Simulation summary

reaction Co(iPr-amd)2* → Co(CH3CH(CH3)NC(CH3)NC(CH3)CH3)(iPr-amd)* + H* on Co/Si-terminated CoSi(100) precovered with 3.8 I per nm², 1.56 nm² cell, iPr-amd: N,N'-diisopropylacetamidinate; optB88-vdW//rev-vdW-DF2 (remark: the same calculation in rev-vdW-DF2 missed its lab check on clean surfaces' barriers; the program warned about an electronic state; the search may have missed a lower arrangement of the layer; it binds differently on the clean surface); ΔE$_{TS}$ relative to the clean surface (gas-phase reference for both) 2.00 eV
the reaction Rh(hfac)(CO)2* → Rh(hfac)(CO)* + CO* on Rh(111) precovered with 10.2 Si per nm², 1.57 nm² cell, hfac: hexafluoroacetylacetonate; optB88-vdW//rev-vdW-DF2 (remark: the same calculation in rev-vdW-DF2 missed its lab check on clean surfaces' barriers; the barrier may be too high, as the path starts above the reactants' lowest state; it binds differently on the clean surface); ΔE$_{TS}$ relative to the clean surface (gas-phase reference for both) 1.12 eV